Within r2SCAN+rVV10, Cs2LaPrSe4 (P2/m) is found to have an effective mass of holes in the b direction of 0.71 m0, a hole effective mass along a of 0.72 m0 and a hole effective mass perpendicular to the ab plane of 3.4 m0. AcTeBr (Pnma) was studied in r2SCAN+rVV10, where its hole mass parallel to the c-axis equals 0.37 m0, its effective mass of holes in the b direction equals 1.2 m0 and its hole effective mass along a equals 2.2 m0. NaTh2P3 (Immm) was studied in r2SCAN+rVV10, where its effective mass of holes in the b direction equals 0.39 m0, its hole mass parallel to the c-axis equals 0.63 m0 and its hole effective mass along a equals 0.94 m0. Within r2SCAN+rVV10, ordered HgBr0.5Cl0.5 (I4mm) is found to have an in-plane (ab) hole effective mass of 0.72 m0 and a hole mass parallel to the c-axis of 11 m0. Cu2(SO4)3 (C2/c) was studied in DFT-r2SCAN, where its effective mass of holes in the b direction equals 23 m0 and its hole effective mass at 2° from the c axis equals 42 m0. Within DFT-r2SCAN, LuHS (P-6m2) is found to have an in-plane (ab) hole effective mass of 0.17 m0 and a hole mass parallel to the c-axis of 0.98 m0. Within r2SCAN+rVV10, PaHTeSe (R3m) is found to have an in-plane (ab) hole effective mass of 1.7 m0 and a hole mass parallel to the c-axis of 0.76 m0. Within DFT-r2SCAN, CoGa2S4 (I-4) is found to have an in-plane (ab) hole effective mass of 2.4 m0 and a hole mass parallel to the c-axis of 19 m0. Within DFT-r2SCAN, Cs3Ga3V4O16 (P-1) is found to have an effective mass of holes at 2° to the b-axis of 7.1 m0 and a valence-band hole effective mass at an angle of 2° to the reciprocal axis a* of 25 m0. K2BeH4 (Pnma) was studied in DFT-r2SCAN, where its hole effective mass along a equals 1.6 m0, its effective mass of holes in the b direction equals 5.3 m0 and its hole mass parallel to the c-axis equals 6.8 m0. NaCaGdF6 (P3) was studied in DFT-r2SCAN, where its in-plane (ab) hole effective mass equals 30 m0 and its hole mass parallel to the c-axis equals 8.4 m0. Within r2SCAN+U+rVV10, ordered Rb0.5K0.5FeI4 (C2/m) is found to have a valence-band hole effective mass at an angle of 9° to the reciprocal axis a* of 1.6 m0, an effective mass of holes in the b direction of 2.5 m0 and a hole effective mass at 9° from the c axis of 6.5 m0.